Simulation summary

At the r2SCAN level, Sn_Si substitutional impurity at the CoSi2(110)∥Si(110) interface (1.59×10¹⁴ per cm²) (remark: an idealized interface; this method failed its lab check) shows an electron barrier height of 0.29 eV and a p-type SBH of 0.49 eV.

At the r2SCAN+rVV10 with HSE06 band edges level, P6222 NbSi2(10-10) on F-43m CdTe(110) (remark: this method failed a lab check: a barrier's change between two metals on one substrate) shows an n-type barrier height of 0.30 eV and a p-type barrier height of 0.99 eV.

According to r2SCAN+rVV10 with HSE06 band edges, the vanadium aluminum carbide (10-10) (P63/mmc)/niobium iron antimonide (110) (F-43m) contact (remark: this method failed a lab check: a barrier's change between two metals on one substrate) has an n-type barrier height of 0.69 eV and a p-type barrier height of 0.56 eV.

According to r2SCAN with HSE06 band edges, ScSi on AlN(000-1) (remark: this method failed its lab check) has an n-type barrier height of 2.81 eV and a p-type barrier height of 2.80 eV.

At the r2SCAN+rVV10 with HSE06 band edges level, P42/mnm MoO2(100) on P-3m1 HfS2(0001) (remark: this method failed a lab check: a barrier's change between two metals on one substrate) shows an n-type barrier height of 0.65 eV and a p-type barrier height of 1.19 eV.

According to r2SCAN+rVV10 with HSE06 band edges, Ta(110) on LiNbO3(11−20) (lithium niobate structure) has an n-type barrier height of 0.89 eV.

According to r2SCAN+rVV10 with HSE06 band edges, the tungsten monoboride (001) (I41/amd)/lanthanum oxyorthosilicate (010) (P21/c) contact (remark: this method failed a lab check: a barrier's change between two metals on one substrate) has an n-type barrier height of 2.80 eV and a p-type barrier height of 3.44 eV.

According to r2SCAN with HSE06 band edges, an AuGa contact on InGaP2 (110) (remark: this method failed its lab check) has an n-type barrier height of 1.10 eV and a p-type barrier height of 0.63 eV.

At the r2SCAN+rVV10 with HSE06 band edges level, the zirconium silicon selenide (001) (P4/nmm)/strontium carbonate (101) (Pnma) contact (remark: this method failed a lab check: a barrier's change between two metals on one substrate) shows an n-type barrier height of 4.27 eV and a p-type barrier height of 2.13 eV.

At the r2SCAN with HSE06 band edges level, a trinickel silicide contact on silicon (100) (remark: this method failed its lab check) shows an n-type barrier height of 0.59 eV and a p-type barrier height of 0.52 eV.

At the r2SCAN+rVV10 with HSE06 band edges level, the niobium ditelluride (10-1) (C2/m)/barium iodide (101) (Pnma) contact (remark: this method failed a lab check: a barrier's change between two metals on one substrate) shows an n-type barrier height of 2.48 eV and a p-type barrier height of 1.41 eV.

According to r2SCAN with HSE06 band edges, Sm on AlGaSb2(001) (remark: this method failed a lab check: a barrier's change between two contacts on one III–V crystal; this method failed a lab check: a barrier's change between two nitrides or other such compounds on Si or Ge; 4f levels left out) has an n-type barrier height of 0.13 eV and a p-type barrier height of 0.72 eV.

At the r2SCAN+rVV10 with HSE06 band edges level, Zn(0001) on ZrSiO4(100) (zircon structure) shows an n-type barrier height of 1.30 eV.

According to r2SCAN+rVV10 with HSE06 band edges, the tantalum nitride (10-11) (P-6m2)/PbTi3O7 (100) (P21/m) contact (remark: this method failed a lab check: a barrier's change between two metals on one substrate) has an n-type barrier height of 0.51 eV and a p-type barrier height of 2.78 eV.

At the r2SCAN+rVV10 with HSE06 band edges level, the PdCoO2 (01-12) (R-3m)/scandium fluoride (110) (Pm-3m) contact (remark: this method failed a lab check: a barrier's change between two metals on one substrate) shows an n-type barrier height of 3.20 eV and a p-type barrier height of 5.59 eV.

At the r2SCAN with HSE06 band edges level, a NbGa3 contact on boron phosphide (001) (remark: this method failed its lab check) shows an n-type barrier height of 0.96 eV and a p-type barrier height of 0.99 eV.

According to r2SCAN with HSE06 band edges, a Pd2Ge contact on Ga2AsP (110) (remark: this method failed a lab check: a barrier's change between two contacts on one III–V crystal; this method failed a lab check: a barrier's change between two nitrides or other such compounds on Si or Ge) has an n-type barrier height of 1.09 eV and a p-type barrier height of 0.72 eV.

According to r2SCAN+rVV10 with HSE06 band edges, the niobium diantimonide (20-1) (C2/m)/gadolinium oxide (110) (Ia-3) contact (remark: this method failed a lab check: a barrier's change between two metals on one substrate; 4f levels left out) has an n-type barrier height of 2.31 eV and a p-type barrier height of 3.08 eV.

According to r2SCAN with HSE06 band edges, Sc5Si3 on Si(110), with segregated W (remark: this method failed its lab check) has an n-type barrier height of 0.21 eV and a p-type barrier height of 0.91 eV.

At the r2SCAN with HSE06 band edges level, a zirconium carbide contact on 4H-SiC (0001) (remark: this method failed its lab check) shows an n-type barrier height of 2.02 eV and a p-type barrier height of 1.12 eV.

According to r2SCAN with HSE06 band edges, a Zr3Au contact on gallium phosphide (110) (remark: this method failed its lab check) has an n-type barrier height of 1.21 eV and a p-type barrier height of 1.03 eV.

At the r2SCAN with HSE06 band edges level, NiSi2 on Ge(001) shows an n-type barrier height of 0.59 eV and a p-type barrier height of 0.07 eV.

At the r2SCAN with HSE06 band edges level, a VPt2 contact on InAlAs2 (110) (remark: this method failed its lab check) shows an n-type barrier height of 0.55 eV and a p-type barrier height of 0.81 eV.

At the r2SCAN+rVV10 with HSE06 band edges level, Cmcm HfGe2(010) on P-4m2 InGaSb2(100) [zincblende (110)] (remark: this method failed a lab check: a barrier's change between two metals on one substrate) shows an n-type barrier height of 0.04 eV and a p-type barrier height of 0.08 eV.